Calculated properties

Compound & Space group & Case & Functional & Remark & Relaxation volume of the defect with charge 0 [Å^3] & Strain derivative of the formation energy in charge state 0 under tensile biaxial strain in the (001) plane [meV/%] & Minimum strain derivative of the defect formation energy over orientations, uniaxial tension along [100] of the tetragonal cell, charge state 0 [meV/%] & Formation energy change per unit tensile strain under uniaxial stress along [100] (tetragonal axes), highest value over orientations, q = 0 [meV/%] \\
\hline
CuAu-I ordered InGaAs$_{2}$ & #115 & Be incorporated on the Ga sublattice complexed with Si incorporated on the In sublattice, ordered alloy, ground-state structure in each charge state & DFT-r2SCAN & not checked against measurements & -28.1 & 98 & 47 & 49 \\